Calculated properties

the gas-phase ligand exchange PtF6 + SiH3N(CH3)2 → Pt(N(CH3)2)F5 + SiH3F / PW6B95-D3(BJ) on a saddle from the learned potential OrbMol-v2 (remark: not checked against measurements; DFT didn't confirm this saddle; strong spin-orbit coupling is left out) / ZPE-uncorrected energy of TS 1 of 2 relative to separated reactants, triplet path -203.0 kJ mol⁻¹
the gas-phase oxidative addition Ru(C6H6) + GeH4 → RuH(C6H6)(GeH3) / r2SCAN-D4 on a saddle from the learned potential OrbMol-v2 (remark: not checked against measurements; DFT didn't confirm this saddle) / saddle-point electronic energy on the singlet PES relative to the reactant asymptote 32.6 kJ mol⁻¹
gas-phase oxidative addition of HI to RuCl₂(CO)₂ to form RuHCl₂I(CO)₂ / ωB97M-V on a saddle from the learned potential OrbMol-v2 (remark: not checked against measurements; DFT didn't confirm this saddle) / electronic energy of the transition structure in step 2 of the 2-step singlet mechanism referenced to the isolated reactants 32.0 kJ mol⁻¹
the gas-phase ligand exchange Nb((CH3)3CN)(N(CH3)2)3 + Si2H6 → NbH((CH3)3CN)(N(CH3)2)2 + CH3N(CH3)SiH2SiH3 / ωB97M-V on a saddle from the learned potential OrbMol-v2 (remark: not checked against measurements; DFT didn't confirm this saddle) / saddle-point electronic energy on the singlet PES relative to the reactant asymptote 10.8 kJ mol⁻¹
gas-phase oxidative addition of Cl₂ to Pt(CH₃)₂(CO) to form Pt(CH₃)₂Cl₂(CO) / PW6B95-D3(BJ) on a saddle from the learned potential OrbMol-v2 (remark: not checked against measurements; DFT didn't confirm this saddle) / saddle-point electronic energy on the singlet PES relative to the reactant asymptote 14.8 kJ mol⁻¹